Calculated properties

formula  space group  system  method  remark  formation energy relative to that of N's most stable site (extreme Al-rich limit, where a native defect costs no energy) [eV]  formation energy relative to that of N's most stable site (extreme Nb-rich limit, where a native defect costs no energy) [eV]  formation energy relative to that of N's most stable site (chemical potentials midway between their two extremes) [eV]
NbAl3  I4/mmm, No. 139  nitrogen-vacancy pair (N_i–V_Al), D022-type structure, Al vacancy at 4d  r2SCAN  not checked against measurements  3.15  0.74  1.29